First-principles data

With r²SCAN+rVV10, we obtain for Ba5 In3 in I4/mcm a ρ of 4.77 g cm⁻³, a decomposition energy ΔE_d (compound minus competing phases) of 35 meV per atom, an atomization energy per atom of 2.83 eV/atom and a DOS at the Fermi level of 0.95 per eV per atom.
Calculations on Cu2 Ge1 Se3 in P31m with r²SCAN yield a ρ of 5.54 g cm⁻³, an atomization energy per atom of 3.42 eV/atom and a DOS at the Fermi level of 0.441 per eV per atom. As measured, Cu2 Ge1 Se3 (tetragonal) has a density of 5.57 g/cm³ (experimental, not X-ray).
Calculations on U4Pt2C3 in P4/mmm with PBE yield a ρ of 15.13 g cm⁻³, a decomposition energy ΔE_d (compound minus competing phases) of 63 meV per atom, an atomization energy per atom of 6.94 eV/atom and a DOS at the Fermi level of 1.95 per eV per atom.
Calculations on C3 I1 Li1 in P1̄ with r²SCAN+rVV10 yield a ρ of 3.30 g cm⁻³, a decomposition energy ΔE_d (compound minus competing phases) of 33 meV per atom, an atomization energy per atom of 5.75 eV/atom and a DOS at the Fermi level of 0.00 per eV per atom.
With PBE, we obtain for Nb in P6/mmm a ρ of 8.23 g cm⁻³, an atomization energy per atom of 6.81 eV/atom and a DOS at the Fermi level of 1.23 per eV per atom. When Nb (Im-3m) is measured, the density is 8.57 g/cm³ (at STP) and the cohesive energy is 175 kcal/mol (298 K).
Calculations on HPC-Bi₂O₃ with PBE yield a ρ of 9.77 g cm⁻³, a decomposition energy ΔE_d (compound minus competing phases) of 61 meV per atom and an atomization energy per atom of 4.02 eV/atom. When Bi2O3 (P21/c) is measured, the cohesive energy is 1735.6 kJ/mol (298 K, standard enthalpy of atomisation). When Bi2O3 (α, P21/c) is measured, the density is 9.2 g/cm³ (directly measured density).
With r²SCAN, we obtain for N3 Pa2 Ti1 in Immm a ρ of 11.14 g cm⁻³, a decomposition energy ΔE_d (compound minus competing phases) of 159 meV per atom, an atomization energy per atom of 6.98 eV/atom and a DOS at the Fermi level of 0.80 per eV per atom.
With r²SCAN, we obtain for Au1 Sb1 Y1 in P6₃/mmc a ρ of 8.74 g cm⁻³, a decomposition energy ΔE_d (compound minus competing phases) of 1 meV per atom, an atomization energy per atom of 4.36 eV/atom and a DOS at the Fermi level of 0.10 per eV per atom.
With PBE, we obtain for Ta3CAs in Cmcm a ρ of 14.06 g cm⁻³, a decomposition energy ΔE_d (compound minus competing phases) of 91 meV per atom, an atomization energy per atom of 7.54 eV/atom and a DOS at the Fermi level of 0.43 per eV per atom.
Calculations on La5 N10 V3 in P4mm with r²SCAN yield a ρ of 6.54 g cm⁻³, a decomposition energy ΔE_d (compound minus competing phases) of 49 meV per atom, an atomization energy per atom of 5.97 eV/atom and a DOS at the Fermi level of 0.12 per eV per atom.
Calculations on Li7 Sn2 in Imma with r²SCAN yield a ρ of 2.90 g cm⁻³, a decomposition energy ΔE_d (compound minus competing phases) of 57 meV per atom, an atomization energy per atom of 2.31 eV/atom and a DOS at the Fermi level of 0.26 per eV per atom. As measured, Li7 Sn2 (orthorhombic, Cmmm) has a density of 2.99 g/cm³ (directly measured density).
Calculations on Cl1 Cs2 Cu4 F11 in P2/c with r²SCAN yield a ρ of 4.51 g cm⁻³, a decomposition energy ΔE_d (compound minus competing phases) of 20 meV per atom and an atomization energy per atom of 3.58 eV/atom.
Calculations on K2GeO2F2 in I4/mmm with r²SCAN+rVV10 yield a ρ of 3.98 g cm⁻³, a decomposition energy ΔE_d (compound minus competing phases) of 129 meV per atom and an atomization energy per atom of 4.29 eV/atom.
Calculations on MnCoRhGa in F-43m with r²SCAN yield a ρ of 9.25 g cm⁻³, an atomization energy per atom of 4.50 eV/atom and a DOS at the Fermi level of 0.26 per eV per atom.
Calculations on As1 Ni2 Sb2 Tb3 in R3m with r²SCAN yield a ρ of 8.62 g cm⁻³, a decomposition energy ΔE_d (compound minus competing phases) of 109 meV per atom and a DOS at the Fermi level of 0.22 per eV per atom.
Calculations on Br1 Ir1 Th1 in P4/nmm with r²SCAN+rVV10 yield a ρ of 11.19 g cm⁻³, an atomization energy per atom of 6.42 eV/atom and a DOS at the Fermi level of 0.449 per eV per atom.
Calculations on Fe2 H1 Ir1 in P3̄m1 with r²SCAN yield a ρ of 12.49 g cm⁻³, an atomization energy per atom of 4.73 eV/atom and a DOS at the Fermi level of 0.329 per eV per atom.
With r²SCAN, we obtain for Pt1 Ru2 Si2 Y1 in Imma a ρ of 9.39 g cm⁻³, a decomposition energy ΔE_d (compound minus competing phases) of 19 meV per atom, an atomization energy per atom of 6.20 eV/atom and a DOS at the Fermi level of 0.50 per eV per atom.
With r²SCAN+rVV10, we obtain for H1 Li3 Mo1 O5 in R3m a ρ of 2.36 g cm⁻³ and an atomization energy per atom of 4.85 eV/atom.
Calculations on Ta3Fe5B2 in P4/mbm (no spin) with PBE yield a ρ of 12.25 g cm⁻³, an atomization energy per atom of 6.60 eV/atom and a DOS at the Fermi level of 0.47 per eV per atom.
Calculations on As2 Ca1 Ni2 in I4/mmm with r²SCAN yield a ρ of 6.25 g cm⁻³, a decomposition energy ΔE_d (compound minus competing phases) of -20 meV per atom, an atomization energy per atom of 4.15 eV/atom and a DOS at the Fermi level of 0.46 per eV per atom.
Calculations on C2 Mg1 N2 in P4̄3m with PBE yield a ρ of 1.05 g cm⁻³, a decomposition energy ΔE_d (compound minus competing phases) of 389 meV per atom and an atomization energy per atom of 5.65 eV/atom.
With LAK, we obtain for Mg1 P2 Zn2 in P4₂/nmc a ρ of 3.65 g cm⁻³ and a decomposition energy ΔE_d (compound minus competing phases) of 1 meV per atom.
Calculations on Ag1 Cl8 Na6 in I4/mmm with r²SCAN yield a ρ of 2.52 g cm⁻³ and an atomization energy per atom of 3.09 eV/atom.